a-InGaZnO4 model prepared by cooling at 270 K/ps, O atom (bonded to 2 Ga and 1 Zn at 1.86 to 1.97 Å), defect-free, quenched sample 4 by DFT (r2SCAN) (remark: such values missed their lab check; a learned potential made the glass) -> nuclear quadrupole coupling constant C_Q of ¹⁷O 4.63 MHz, quadrupolar asymmetry 0.19